Calculated properties

When a substitutional antimony impurity at the germanium site (Sb_Ge) in GeSi7 [P-4m2, tetragonal] (1 of 4 replaced) is calculated with r²SCAN, the a is 3.890 Å, the lattice parameter c is 10.93 Å, the ⟨d_NN⟩ (dopant site, 4-fold coordination) is 2.562 Å and the volume change per atom is 1.146 %.
When HfTiMn4 [F-43m] is calculated with r²SCAN (remark: doubtful), the a is 6.906 Å.
We ran r²SCAN on Bi substituting for Ag in chalcopyrite AgAlSe2 [I-42d] (1 in 8) and found that its a is 6.096 Å, its lattice parameter c is 10.78 Å and its volume change per atom is 1.887 %.
We ran r²SCAN on the calcium manganese ruthenium silicide CaMnRuSi2 [I-4m2, tetragonal] and found that its a is 4.006 Å, its lattice parameter c is 10.42 Å, its crystal density is 5.009 g cm⁻³, its average nearest-neighbour interatomic distance is 2.545 Å and its shortest nearest-neighbor distance is 2.405 Å.
We ran r²SCAN on the Mg-La-Zn compound Mg3La2Zn3 [R3m, rhombohedral] and found that its a is 5.067 Å and its lattice parameter c is 24.81 Å.
We ran r²SCAN on a substitutional germanium impurity at the gallium site (Ge_Ga) (site 2 of 6) in AlGa3P3Sb [P3m1, trigonal] (1 of 18 replaced) and found that its a is 3.974 Å, its lattice parameter c is 26.18 Å, its ⟨d_NN⟩ (dopant site, 4-fold coordination) is 2.520 Å and its volume change per atom is 0.288 %.
We ran r²SCAN on Rb2MnI6 [Fm-3m] and found that its a is 11.35 Å.
We ran HSE06+D3 on InGa3Se4 [Cm] and found that its a is 33.85 Å, its cell length b is 3.817 Å, its lattice parameter c is 6.626 Å, its crystal density is 5.059 g cm⁻³, its average nearest-neighbour interatomic distance is 2.477 Å and its angle between the a and c axes of the conventional cell is 101.1 deg.